First-principles data

The (11-20) surface of Sr2Au2PAs (space group P-6m2) (8.8 Å film) was studied in sX-LDA, where its calculated band gap equals 0.7 eV. Within DFT-PBEsol, a neutral gold-on-nickel antisite in Bi2NiAu (space group P-3m1, #164) (36-atom simulation cell) (remark: doubtful) is found to have a DOS within ~0.4 eV of EF of 0.476 states/eV per atom. Within DFT-r2SCAN, Pb substituting for Bi in MgBi2O6 (space group P42/mnm) (6.25% Pb) is found to have a lattice parameter along the a axis of 4.850 Å, a unit cell dimension c of 9.768 Å, a mean distance between the dopant and its 6 nearest neighbours of 2.161 Å and a change in average atomic volume of 0.358 %. Within DFT-PBEsol, NiIr4Ru4 (1 1 0) (space group I4/mmm, #139) (11.3 Å thick film) is found to have a specific surface energy of 3.6 J/m². Within DFT-r2SCAN, Mn substituting for Nb in cubic perovskite BaNbO3 (space group Pm-3m) (25% Mn) is found to have a lattice parameter along the a axis of 4.116 Å, a mean distance between the dopant and its 6 nearest neighbours of 2.167 Å and a change in average atomic volume of 1.161 %. A neutral aluminum vacancy in AlInPAs (space group I212121, #24) (32-atom simulation cell) was studied in vdW-DF2, where its calculated widest band gap in the vicinity of the Fermi level equals 0.853 eV and its calculated E_LUMO − E_HOMO equals 0.000 eV. Cr2Nb2V2Ti (space group C2/m, #12) was studied in DFT (LDA) (remark: doubtful: it includes the strain energy of another functional's geometry), where its formation energy referenced to the C2/m phases of Ti3Nb2Cr2 and V3Nb2Cr2 equals -5.932 meV atom⁻¹. Within DFT-PBEsol, Ag2CaGeS4 (1 0 0) (space group I222, #23) (6.8 Å thick film) is found to have a specific surface energy of 0.2 J/m². Ga5Ge (space group Cmmm) was studied in vdW-DF3-opt2 (remark: doubtful: it includes the strain energy of another functional's geometry), where its formation energy equals 0.1 eV/atom. Within DFT-HSE06, GaHf6P2 (space group P-62m, #189) (remark: doubtful: it includes the strain energy of another functional's geometry) is found to have a formation energy of -0.8 eV/atom. A neutral aluminum vacancy (site 5 of 5) in Al5GaAs5Sb (space group Pm, #6) (48-atom simulation cell) was studied in DFT-HSE06, where its calculated widest band gap in the vicinity of the Fermi level equals 1.259 eV and its calculated E_LUMO − E_HOMO equals 0.000 eV. The (110) surface of CrRh2Te4 (space group C2/m) (7.5 Å film) was studied in DFT-PBEsol, where its magnetic moment per atom equals 0.5 Bohr magnetons per atom.